crystal & space group & method & mean atomic volume [Å³/atom] \\
\hline
LiAg2Cd & Fm-3m, #225 & GGA-PBE & 18 \\